DFT results

With r2SCAN on r2SCAN+rVV10 geometries, we obtain for a vacuum-separated ZrO2 (001) slab containing 6 cation planes and constructed from the antipolar orthorhombic structure (space group Pbca) (Miller indices based on a 10.1 × 5.3 × 5.1 Å unit cell, unpassivated, 2 Y_Zr + 1 V_O per 53 Å² cell, Y in the first subsurface cation layer) (remark: the same calculation in r2SCAN+rVV10 missed its lab check; the doped film is only metastable with the dopants in the middle; includes a rearrangement of a face with the dopants in the middle) a dopant segregation energy E_seg referenced to the film's middle layers (negative when segregation is favoured) of -0.478 eV per Y.